Calculated properties

[B3LYP+SOC] cubic ZrMnCoGe in #216: atomic volume = 13.9 Å^3/atom